First-principles data

LiPo4Te3 (Pbam) by r²SCAN+rVV10 → cell volume per atom 33 A^3/atom
Hf4SiB7 (P-6m2) by DFT (r2SCAN) → D_calc 10.69 g/cm3, energy relative to competing phases 153 meV per atom, E_coh 6.98 eV per atom, DOS at the Fermi level 0.17 per eV per atom
Ag2ZnO2 (P41212) by DFT (r2SCAN) → cell volume per atom 14 A^3/atom
Mg2SnAs2 (P-3m1) by r²SCAN+rVV10 → E_form -0.5 eV per atom